Simulation summary

CN/F/P-terminated 3C-SiC(111) (C face, θ = 1/3 each, ε = −1.5%)
functional: VASP (PBE)
grafting energy: 0.696 eV per site
ionisation potential: 9.05 eV
electron affinity: 7.81 eV

H/Ge(111) at +2.5% strain
functional: DFT-PBEsol
grafting energy: 0.000 eV per site